Crystal & Symmetry & System & Theory & Remark & Result \\
\hline
trilithium arsenide & P6/mmm, #191 & (112̄0) surface, 4.5 Å film & HSE06@PBE & - & electron affinity (EA) 2.19 eV \\
ordered In₀.₅Ga₁.₅S₃ & R3, #146 & neutral antisite In on the Ga sublattice (InGa) (site 3 of 3), 30-atom cell & PBEsol & doubtful: the result may owe much to the strain of another method's geometry & theoretical largest Eg near the Fermi energy 0.255 eV; theoretical electronic gap between occupied and empty levels 0.255 eV \\